Computed values

[r2SCAN] Ca3Ga2Ge4 (space group C2/m): small-sphere absorption in water over the 400–700 nm range = 8.7 μm²/μm³, small-sphere absorption in water over the 700–1350 nm range = 2.7 μm²/μm³
[r2SCAN] TiVAl2 (space group P4/mmm): small-sphere absorption in water over the 400–700 nm range = 15 μm²/μm³, small-sphere absorption in water over the 700–1350 nm range = 4.8 μm²/μm³